DFT results

## MgCd (Pmma, #51)
r²SCAN results
phonon-limited resistivity at 300 K: 6.4 μΩ cm